First-principles data

1. SrMgZn2In intermetallic (Imm2, orthorhombic): r²SCAN E_f -0.3 eV/atom
2. Pd3Au2Bi intermetallic (Cmmm, orthorhombic): r²SCAN E_f -0.2 eV/atom
3. PdCuSb2 (P-3m1): r²SCAN E_f -0.2 eV/atom
4. Zn(NO3)2 (R3, rhombohedral): r2SCAN+rVV10 E_f -0.6 eV/atom; vs lab value: Zn(NO3)2 (Pa-3): formation enthalpy = -483.7 kJ/mol (298 K)
5. Zr2NiPdAg2In2 (P-4m2, tetragonal): r²SCAN E_f -0.4 eV/atom
6. CaTi4Rh5 intermetallic (P4/mmm, tetragonal): r²SCAN E_f -0.8 eV/atom
7. Ba2CuSn2F14 (barium copper tin fluoride) (C2/c, monoclinic): r²SCAN E_f -3.1 eV/atom
8. HfNiCu intermetallic (I4mm, tetragonal): r²SCAN E_f -0.3 eV/atom